Fe5Ni6Cu [Cmmm, orthorhombic] by EAM (force field) => lowest optical phonon at the zone centre (negative if imaginary) 140.6 cm⁻¹
IrCo2Ga [F-43m] by PBEsol => lowest optical phonon at the zone centre (negative if imaginary) 182.1 cm⁻¹
SrRh2Sn2 [I4/mmm] by PBEsol => lowest optical phonon at the zone centre (negative if imaginary) 89.62 cm⁻¹
SrScAgTe3 [P21/m, monoclinic] by PET-OMat-S (machine-learned potential) => lowest optical phonon at the zone centre (negative if imaginary) 32.79 cm⁻¹
MgNi2Si2 [I4/mmm] by PBEsol => lowest optical phonon at the zone centre (negative if imaginary) 153.2 cm⁻¹
Sr6Pt2Pd [P-31m] by MACE-MPA-0 (machine-learned potential) => lowest optical phonon at the zone centre (negative if imaginary) 45.84 cm⁻¹
HfTa4Nb5 [P4/mmm, tetragonal] by PBEsol => lowest optical phonon at the zone centre (negative if imaginary) 33.07 cm⁻¹
TaNi2Al3 [P4/mmm, tetragonal] by PET-OMat-S (machine-learned potential) => lowest optical phonon at the zone centre (negative if imaginary) 104.2 cm⁻¹
V2IrC [P63/mmc] by PET-OMat-S (machine-learned potential) => lowest optical phonon at the zone centre (negative if imaginary) 72.78 cm⁻¹
Ni3In2 [P63/mmc, hexagonal] by PBEsol => lowest optical phonon at the zone centre (negative if imaginary) 51.51 cm⁻¹
SrMgAu2Zn2 [P-3m1, trigonal] by PBEsol => lowest optical phonon at the zone centre (negative if imaginary) 51.85 cm⁻¹
In2TeS4 [I4/m] by PBEsol => lowest optical phonon at the zone centre (negative if imaginary) 56.89 cm⁻¹